First-principles data

Task: estimate the DFT-LDA result for the (10-10) surface of MgYGa (space group P-62m) (12.3 Å film).
Answer: mean distance to the closest neighbouring atom 2.808 Å, slab thickness between the outermost nuclei 11.11 Å and minimum nearest-neighbour distance 2.711 Å

Q: What does PBE+D3(BJ) give for a sheet of WS2 (space group P63/mmc) (2 layers)?
A: The mean distance to the closest neighbouring atom is 2.409 Å, the distance between the outermost atomic planes is 9.243 Å and the average layer-to-layer distance is 6.090 Å.

Q: What does GGA-PBE give for AlAs5Ga4(1 0 0) surface (space group I-4) (film 9.1 angstroms in thickness)?
A: The mean distance to the closest neighbouring atom is 2.521 Å, the slab thickness between the outermost nuclei is 8.957 Å and the minimum nearest-neighbour distance is 2.468 Å.

Q: What does GGA-PBEsol give for a (100) film of Ga5W2 (~14 Å thick, outermost Ga replaced by Ge)?
A: The mean distance to the closest neighbouring atom is 2.621 Å, the distance between the outermost atomic planes is 13.13 Å and the nearest-neighbor distance between a substituted site and the rest of the film is 2.531 Å.

Q: What does GGA-PBEsol give for the (100) surface of Cd2MgSe3 (space group I-4m2) (8.6 Å film)?
A: The mean distance to the closest neighbouring atom is 2.564 Å, the slab thickness between the outermost nuclei is 6.856 Å and the minimum nearest-neighbour distance is 2.517 Å.

Q: What does GGA-PBEsol give for CIn(0001) surface (space group P63/mmc) (film 7.5 angstroms in thickness)?
A: The mean distance to the closest neighbouring atom is 2.213 Å, the slab thickness between the outermost nuclei is 4.971 Å and the minimum nearest-neighbour distance is 2.213 Å.

Task: estimate the GGA-PBEsol result for the (1 1 1) face of calcium fluoride (CaF2) (space group Fm-3m) (film 15.6 angstroms in thickness).
Answer: mean distance to the closest neighbouring atom 2.343 Å, slab thickness between the outermost nuclei 14.12 Å and minimum nearest-neighbour distance 2.335 Å

Q: What does GGA-PBEsol give for CaF2-type cobalt disilicide(1 1 1) surface (film 12.3 angstroms in thickness)?
A: The mean distance to the closest neighbouring atom is 2.280 Å, the slab thickness between the outermost nuclei is 10.47 Å and the minimum nearest-neighbour distance is 2.267 Å.

Q: What does GGA-PBE give for the (010) surface of AuAl (space group P21/m) (8.7 Å film)?
A: The mean distance to the closest neighbouring atom is 2.565 Å, the slab thickness between the outermost nuclei is 6.784 Å and the minimum nearest-neighbour distance is 2.520 Å.

Q: What does GGA-PBE give for cuprite cuprous oxide(1 1 1) surface (film 12.5 angstroms in thickness)?
A: The mean distance to the closest neighbouring atom is 1.869 Å, the slab thickness between the outermost nuclei is 11.35 Å and the minimum nearest-neighbour distance is 1.845 Å.

Q: What does GGA-PBEsol give for a (11-20) film of BPTa2 (thickness: approx. 8 Å, indexing: ordered cell, substitution: Al for outermost B)?
A: The mean distance to the closest neighbouring atom is 2.316 Å, the distance between the outermost atomic planes is 8.117 Å and the nearest-neighbor distance between a substituted site and the rest of the film is 2.702 Å.

Task: estimate the GGA-PBEsol result for AlGaInSb3(0 1 0) surface (space group Imm2) (film 8.9 angstroms in thickness).
Answer: mean distance to the closest neighbouring atom 2.685 Å, slab thickness between the outermost nuclei 7.323 Å and minimum nearest-neighbour distance 2.639 Å

Q: What does GGA-PBEsol give for Ge4MnTa(1 0 0) surface (space group C2/m) (film 12.4 angstroms in thickness)?
A: The mean distance to the closest neighbouring atom is 2.596 Å, the slab thickness between the outermost nuclei is 10.98 Å and the minimum nearest-neighbour distance is 2.500 Å.

Q: What does GGA-PBE give for B2 MoW(1 1 0) surface (film 4.5 angstroms in thickness)?
A: The mean distance to the closest neighbouring atom is 2.583 Å, the slab thickness between the outermost nuclei is 2.130 Å and the minimum nearest-neighbour distance is 2.583 Å.

Task: estimate the GGA-PBEsol result for ZB indium phosphide(1 1 0) surface (film 12.5 angstroms in thickness).
Answer: mean distance to the closest neighbouring atom 2.524 Å, slab thickness between the outermost nuclei 10.87 Å and minimum nearest-neighbour distance 2.509 Å

Q: What does GGA-PBE give for the (11-20) face of cesium oxide (Cs2O) (space group R-3m) (film 8.5 angstroms in thickness)?
A: The mean distance to the closest neighbouring atom is 2.664 Å, the slab thickness between the outermost nuclei is 6.874 Å and the minimum nearest-neighbour distance is 2.607 Å.